Calculated properties

Q: What does HSE06 give for a neutral Ti monovacancy in titanium vanadium indium carbide (TiVInC) (space group No. 164) (periodic cell with 32 atoms)?
A: The near-Fermi-level density of states (DOS, window half-width ≈ 0.4 eV) is 0.487 states/eV per atom.

Task: estimate the rVV10 result for U₂SbN₂ (space group No. 139).
Answer: near-Fermi-level density of states (DOS, window half-width ≈ 0.4 eV) 1.415 states/eV per atom, spin polarisation in the vicinity of the Fermi level 88.75 % and highest spin magnetic moment among all atomic sites 1.257 Bohr magnetons

Task: estimate the HSE06 result for palladium phosphide (Pd₂P) (space group No. 225).
Answer: near-Fermi-level density of states (DOS, window half-width ≈ 0.4 eV) 0.543 states/eV per atom

Task: estimate the PBEsol+D3(BJ) result for NiAs-type AlP (space group P63/mmc).
Answer: near-Fermi-level density of states (DOS, window half-width ≈ 0.4 eV) 0.185 states/eV per atom

Q: What does HSE06 give for Ga substituting for Zn in SrPtZn (space group P63/mmc) (1 in 8) (remark: doubtful)?
A: The near-Fermi-level density of states (DOS, window half-width ≈ 0.4 eV) is 0.293 states/eV per atom.

Q: What does r²SCAN give for a neutral Sn vacancy in Y2Cu2GeSn (space group P3m1) (24-atom cell)?
A: The near-Fermi-level density of states (DOS, window half-width ≈ 0.4 eV) is 0.349 states/eV per atom.

Task: estimate the HSE06 result for Ga₄InAs₂Sb₃ (space group No. 160).
Answer: near-Fermi-level density of states (DOS, window half-width ≈ 0.4 eV) 0.024 states/eV per atom

Q: What does mBEEF give for hafnium cobalt germanide (Hf₄Co₇Ge₆) (space group No. 229)?
A: The near-Fermi-level density of states (DOS, window half-width ≈ 0.4 eV) is 0.506 states/eV per atom.

Q: What does MS-PBEl give for Fe at the Ni position in NiCuAl₃ intermetallic (space group No. 156) (doped with 25% iron)?
A: The near-Fermi-level density of states (DOS, window half-width ≈ 0.4 eV) is 0.261 states/eV per atom.

Q: What does PBEsol give for neutral antisite In on the Bi sublattice in Au₃InSnBi intermetallic (space group No. 146) (periodic cell with 24 atoms)?
A: The near-Fermi-level density of states (DOS, window half-width ≈ 0.4 eV) is 0.418 states/eV per atom.

Task: estimate the GAM result for Na at the Nb position in cubic Laves phase Cr₂Nb (1 of 8 replaced).
Answer: near-Fermi-level density of states (DOS, window half-width ≈ 0.4 eV) 0.909 states/eV per atom

Q: What does PBEsol give for Ca at the Sr position in barium strontium antimonide (Ba₃Sr₂Sb₃) (space group No. 193) (1 of 12 replaced)?
A: The near-Fermi-level density of states (DOS, window half-width ≈ 0.4 eV) is 0.481 states/eV per atom.